α-cristobalite SiO2(101) with 4.9 single silanols per nm², band of the Hf-O stretch of OH bonded to Hf and O (mixed with the skeletal bend at O bonded to Hf and O; one mode per cell) at the reacting site after the step O-HfCl3* + H2O2 → O-HfCl2(OOH)* + HCl (earlier: HfCl4 binds at O-H and loses Cl as HCl), 1.6 nm² cell | rev-vdW-DF2 (remark: such values missed their lab check in r2SCAN+rVV10; the product may have lower forms; less sure, as it couples to atoms that were held) | vibrational frequency in the harmonic approximation: 301 cm-1
clean Ru(0001), band of the antisymmetric deformation of CH3 bonded to N (the higher in wavenumber of 2 such; one mode per cell) at the reacting site after the step NMe2* → MeN=CH2* + H* (earlier: NMe2 is adsorbed alone), A$_{cell}$ = 1.0 nm² | PBEsol (remark: such values missed their lab check in r2SCAN+rVV10; the product may have lower forms) | vibrational frequency in the harmonic approximation: 1396 cm-1